{"compound": "gaseous CaH⁻", "system": "singlet, anion of: calcium monohydride", "method": "ωB97X-D3(BJ)", "Ca–H distance [Å]": 2.106}